Simulation summary

Ir4CoAl3 (P3m1) by PET-OMat-S (machine-learned potential) -> energy of formation -0.41 eV/atom
PdPt2Ni2 (Imm2), on the lattice of CoPt2Ni2 by DFT (PBEsol) -> mean distance to the nearest neighbour 2.484 Å, mean distance from the Pd site to its 12 nearest neighbours 2.619 Å
β-ThAs2 by vdW-DF-cx -> density of states within about 0.2 eV of the Fermi level 0.374 states/eV per atom
α-PbO2-type SiO2 by r2SCANh -> calculated band gap 7.56 eV; vs experiment: SiO2 (amorphous, fused silica): band gap 9.0 eV (298 K)
In4P3N (P-43m) by GFN1-xTB (tight binding) -> volume 24.2 Å³/atom
TiSeTe, free-standing 2D crystal by r2SCAN meta-GGA (remark: doubtful) -> electron affinity 5.21 eV
cubic TiC by GFN1-xTB (tight binding) -> longitudinal speed of sound in a polycrystal 9.522 km/s, transverse speed of sound in a polycrystal 5.261 km/s, elastic Debye temperature 815.6 K; vs experiment: longitudinal speed of sound 10.03 km/s (298 K), transverse speed of sound 6.1 km/s (ceramic, 96% dense, pulse-echo ultrasonic), Debye temperature 940 K (from elastic constants, per gram-atom basis, average or preferred value)
HfTiVCo9 (R3m) by DFT (PBE) -> net moment 0.62 μB/atom
Sr3Nb2S7 (C2/m) by DFT (PBEsol) -> density of states within about 0.4 eV of the Fermi level 0.262 states/eV per atom
hexagonal Mn3Ga (P63/mmc) by DFT (PBE) (remark: not the ground state) -> density of states within about 0.2 eV of the Fermi level 1.634 states/eV per atom, spin polarisation near the Fermi level 47.93 %, largest spin moment on one atom 1.334 μB; vs experiment: ordered moment 2.4 μB (D0_19, for Mn)
ordered Sn0.5Si0.5O2 (C2), -2.4% biaxial strain in the (010) plane by mBJ -> hole mass (harmonic mean over directions) 3.617 m_e
PbBe4SSe4 (Imm2) by DFT (PBEsol) -> volume 19.4 Å³/atom
Na6S2HCl (C2) by PBE+D4 -> calculated band gap 2.67 eV
Hf3NbO8 (Pm-3m), at 3 GPa by DFT (PBEsol) -> calculated band gap 0.00 eV
Hf3Ni4Ge4 (Immm) by DFT (PBE) -> lattice constant a 3.912 Å, lattice constant b 6.513 Å, lattice constant c 12.92 Å
InGaO3 (R-3), +1.6% biaxial strain in the (0001) plane by DFT (PBEsol) -> lattice constant a 5.326 Å, lattice constant c 13.92 Å, density 6.775 g/cm³, mean distance to the nearest neighbour 2.005 Å, shortest distance from O to its first shell of neighbours 1.975 Å, longest distance from O to its first shell of neighbours 2.285 Å